First-principles data

MgLa2FeS6 (R-3) by MACE-MPA-0 (machine-learned potential) -> mean atomic volume 20 Å³ per atom
BaPdCuGa (R3m, #160) by r²SCAN -> mean atomic volume 23 Å³ per atom
TiCu2Ni3 (Imm2, #44) by r²SCAN -> mean atomic volume 12 Å³ per atom
Ir4CuAlGa2 (Amm2, #38) by r²SCAN -> mean atomic volume 13 Å³ per atom
Ba2HgIn (Immm, #71) by MACE-MPA-0 (machine-learned potential) -> mean atomic volume 38 Å³ per atom
Al8P5BiAs2 (Pm, #6) by r²SCAN -> mean atomic volume 22 Å³ per atom
A15 Nb3Te by vdW-DF3-opt2 -> mean atomic volume 18 Å³ per atom
MgHgZn2Se3S (Cm, #8) by SevenNet-l3i5 (machine-learned potential) -> mean atomic volume 25 Å³ per atom
Sc2Mn3Zn4 (Fmmm, #69) by HSE -> mean atomic volume 15 Å³ per atom
HfZr2NbN4 (P4/mmm) by GGA-PBEsol -> mean atomic volume 11 Å³ per atom
YSc3Al4O12 (Pm, #6) by r²SCAN -> mean atomic volume 10 Å³ per atom
BaCaCoN2 (C2/m, #12) by PET-OMat-S (machine-learned potential) -> mean atomic volume 19 Å³ per atom
ScAl4N5 (Imm2, #44) by GGA-PBEsol (remark: doubtful: it relaxed to a cell whose proportions differ from the given one's by over 8%) -> mean atomic volume 11 Å³ per atom
V4Ru4Ir5 (I4/m, #87) by r²SCAN -> mean atomic volume 14 Å³ per atom
Sc8As4SbPSe2 (C2/m) by PET-MAD-S 1.6 (machine-learned potential) -> mean atomic volume 21 Å³ per atom
CaPd4In2 (I4/mcm, #140) by r²SCAN -> mean atomic volume 20 Å³ per atom